Computed values

Task: estimate the PBE0-D3(BJ) result for the gas-phase reaction SiH3(NC4H8) → SiH2 + pyrrolidine (NC4H8: pyrrolidino).
Answer: imaginary frequency of the transition state (absolute value) 1534 cm^-1, breaking Si-H bond length in the transition state 1.606 Å, breaking Si-N bond length in the transition state 1.863 Å and N···H separation in the TS structure for the nascent bond 1.399 Å

Task: estimate the PBE0-D3(BJ) result for the gas-phase reaction PH2(SMe) → PH + MeSH.
Answer: imaginary frequency of the transition state (absolute value) 944 cm^-1, breaking P-H bond length in the transition state 1.893 Å, breaking P-S bond length in the transition state 2.215 Å and S···H separation in the TS structure for the nascent bond 1.427 Å

Q: What does PBE0-D3(BJ) give for the gas-phase reaction In(vinyl)Cl2 → InHCl2 + C2H2?
A: The imaginary frequency of the transition state (absolute value) is 959 cm^-1, the breaking C-H bond length in the transition state is 1.768 Å, the breaking In-C bond length in the transition state is 2.296 Å and the In···H separation in the TS structure for the nascent bond is 1.819 Å.

Q: What does PBE0-D3(BJ) give for the gas-phase reaction Al(CH3CH(CH2)CH3)2(MeCp) → AlH(CH3CH(CH2)CH3)(MeCp) + CH3C(CH2)CH3?
A: The magnitude of the imaginary frequency at the transition state is 583 cm^-1, the C-H bond length in the transition state (breaking bond) is 1.765 Å, the Al-C bond length in the transition state (breaking bond) is 2.137 Å and the TS Al···H distance (bond formation) is 1.673 Å.